First-principles data

r²SCAN run on Hf3Co2Si3 in Cmcm (remark: the magnetic order is undecided) finished: net magnetic moment = 0.17 μB per atom
PBEsol run on ZrNbC2 in R-3m finished: net magnetic moment = 0.00 μB per atom
HSE06 run on Li2HgSiO4 in Pmn21 finished: net magnetic moment = 0.00 μB per atom
r²SCAN run on Ag3Au2 in P-1 finished: net magnetic moment = 0.00 μB per atom
r2SCAN+rVV10 run on LuInO3 in P63cm finished: net magnetic moment = 0.00 μB per atom
r²SCAN run on NaAg4Ga2 in P42/mnm finished: net magnetic moment = 0.00 μB per atom
r²SCAN run on TlLa4Se3 in I4/mmm finished: net magnetic moment = 0.00 μB per atom
r²SCAN run on MgTi2N3 in Immm finished: net magnetic moment = 0.00 μB per atom
r²SCAN run on ScCuSi in Pnma finished: net magnetic moment = 0.00 μB per atom
r²SCAN run on PbFCl-type NdOCl (remark: 4f moments left out) finished: net magnetic moment = 0.00 μB per atom
r2SCAN+rVV10 run on C4H7AsO2S2 in Fdd2 finished: net magnetic moment = 0.00 μB per atom
r²SCAN run on TiSi2O6 in C2 finished: net magnetic moment = 0.00 μB per atom
r2SCAN+rVV10 run on Mn2V3O8 in P63mc finished: net magnetic moment = 0.00 μB per atom
PBEsol run on B2 OsAl finished: net magnetic moment = 0.00 μB per atom
r²SCAN run on MnCoSn4 in I4/m finished: net magnetic moment = 0.17 μB per atom
r²SCAN run on Sc2Zn in Pnma finished: net magnetic moment = 0.00 μB per atom
r²SCAN run on Ba2NbO4 in I4/mmm finished: net magnetic moment = 0.00 μB per atom
r²SCAN run on Mo5As4 in I4/m finished: net magnetic moment = 0.00 μB per atom
r²SCAN run on In2Ti2O7 in Pnma finished: net magnetic moment = 0.00 μB per atom
r²SCAN run on Ti8O13 in R-3 finished: net magnetic moment = 0.00 μB per atom
r2SCAN+rVV10 run on MgSnAsP in Cc finished: net magnetic moment = 0.00 μB per atom
r2SCAN+U run on Ti3VO8 in C222 (remark: the magnetic order is undecided) finished: net magnetic moment = 0.08 μB per atom
r²SCAN run on LiPt7 in Fm-3m finished: net magnetic moment = 0.00 μB per atom
r2SCAN+rVV10 run on AgZn3GaS5 in P1 finished: net magnetic moment = 0.00 μB per atom